DFT results

RaAgSF (space group P4/nmm); HISS+SOC; computed smallest direct gap: 2.667 eV
(11-20)-oriented Pt2Te surface (space group P63/mmc), 7.8 Å thick layer; r2SCAN+SOC (remark: doubtful: it includes the strain energy of another functional's geometry); surface energy: 1.09 J/m²
Pt3Au2 (space group P-3m1), neutral interstitial C atom (C_i), supercell of 35 atoms, under gold-rich conditions; SevenNet-0 (machine-learned potential); formation energy: 1.42 eV
CdHg2C3N6 (space group C2/m); PET-OMat-S (machine-learned potential); formation energy: 0.29 eV per atom
Ga5Al2PAs6 (space group I-4m2), substitutional Te impurity at the As site (Te_As) (site 2 of 3), on 1 of 12 sublattice sites; DFT-PBEsol (remark: doubtful); substitution energy: 1.09 eV
(110)-oriented Heusler TbPd2Sn surface, 9.5 Å thick layer; DFT-HSE06; work function: 3.19 eV
RuCo2Cu (space group P4/mmm), neutral Ru-on-Cu antisite (Ru_Cu), 32-site supercell; DFT-PBEsol; density of states within about 0.4 eV of the Fermi level: 1.293 states/eV per atom; spin polarisation near the Fermi level: -26.23 %; net spin moment of the cell: 32.3 μB; largest spin moment on one atom: 1.615 μB
RbCl (space group R3m); DFT-HSE06; computed widest gap near the Fermi level: 6.092 eV; computed gap between filled and empty levels: 6.092 eV [experiment: RbCl (NaCl structure, Fm-3m): band gap 8.5 eV]
Ga4N3As (space group Pmn21), neutral N vacancy (site 2 of 3), 32-atom cell; DFT (LDA); density of states within about 0.4 eV of the Fermi level: 0.141 states/eV per atom
Sc2V2AsP3O16 (space group Cm); PET-OMat-S (machine-learned potential); volume: 12.0 Å³ per atom
CaNi5Al7 (space group C2), Ga substituting for Al (next to 6 Al and 4 Ni), 1 in 14; DFT-PBEsol; density of states within about 0.4 eV of the Fermi level: 0.481 states/eV per atom
Hf3Ge (space group P1), substitutional Si impurity at the Ge site (Si_Ge), on 1 of 8 sublattice sites; DFT-HSE06 (remark: doubtful: it includes the strain energy of another functional's geometry); substitution energy: -0.09 eV